Simulation summary

crystal  system  method  remark  result
amorphous SiO₂ with a surface OH concentration of 4.1 per nm²  reaction O-H* + (O)2GaEt* → (O)3Ga* + C2H6 (later ligand exchange; following O-H* + GaEt3 → O-GaEt2* + C2H6 and then O-H* + O-GaEt2* → (O)2GaEt* + C2H6; the grafted Ga is bonded to two O of the surface), 1.45 nm² cell  r2SCAN+rVV10  this method missed its lab check on barriers; may be largely strain; one patch of a glass that a learned potential made  E_a 1.80 eV; energy barrier of the reverse surface reaction, from adsorbed products 1.19 eV
Si(100)-(2×1):H,OH in which every dimer carries one OH and one H and every OH sits on the same side of the row  etch step (*Si)2(*SiH)Si(OH) + HF(g) → (*Si)2SiF(OH) + *SiH2 (HF breaking the Si-Si dimer bond), 1.18 nm² cell  ωB97M-V//r2SCAN+rVV10 with a CCSD(T) cluster correction  r2SCAN+rVV10 missed its lab check on barriers; a higher saddle may lie on the way; a lower path may exist  E_a from the adsorbed state 2.17 eV; ΔE_TS (relative to the separated reactants) 1.51 eV; activation barrier in the reverse direction 3.01 eV